Compound & System & Functional & Remark & Solute segregation energy from a bulk interstitial position in WSi$_{2}$ (negative for binding) [eV] \\
\hline
O in an interstitial site of the (114) symmetric tilt grain boundary about [1$\bar{1}$0] in C11b WSi$_{2}$ & minimum-energy interstitial configuration, one solute per 0.82 nm² & r2SCAN & not checked against measurements & -2.96 \\